Q: What does DFT (PBEsol) give for a (100) film of Sr4Sb2N (about 10 Å thick (on the ordered crystal's own axes))?
A: The work function is 3.54 eV.

Task: estimate the r2SCAN+D3(BJ)-ATM result for Y4Ag2InGa(11-20) in R-3m (5.1 Å thick layer).
Answer: specific surface energy 1.23 J/m^2

Task: estimate the HSE06 hybrid DFT result for a neutral Zn interstitial in Mg2Zn3S3Te2 in R3m (30-atom cell).
Answer: maximum host-atom displacement Δr_max 0.250 angstrom

Q: What does DFT (PBEsol) give for Pd_{Ir} in L10 NbIr (1 out of 16)?
A: The D(E) averaged from about 0.4 eV below to about 0.4 eV above EF is 0.787 states/eV per atom.

Task: estimate the DD-r2SCANH result for F_{O} (site 4 of 4) in KSO4 in P-1 (1 out of 16) (remark: doubtful).
Answer: calculated max. energy gap near EF 5.563 eV

Task: estimate the HSEsol result for CuC4N6 in P42/mnm.
Answer: calculated energy band gap 3.42 eV

Q: What does HSE06 hybrid DFT give for InAl4N5(100) in I-4 (3.5 Å thick layer)?
A: The electron affinity (EA) is 4.95 eV.

Task: estimate the DFT (PBEsol) result for Mn2Ge in I4/mmm.
Answer: calculated energy band gap 0.00 eV